## (0001) face of wurtzite-structure ZnO after hydroxylation, carrying 5.6 OH bridges per nm², surface O atom (bonded to H and Zn, and to Al of the adsorbate; 0.6 Å above the adsorbate-free surface's top heavy atom; one of 2 alike) beside intact adsorbed AlCl3, surface concentration Γ = 0.92 nm⁻²
r2SCAN ΔSCF on r2SCAN+rVV10 geometries results
remark: its lab check passed, but had no case like this; the slab has an unscreened polarization field; partly dissociated, with a bond stretched by over 18%; at best metastable, as a reacted form is lower; a bond of the surface opens
final-state (screening) contribution to the O 1s binding energy shift from the substrate line: 1.47 eV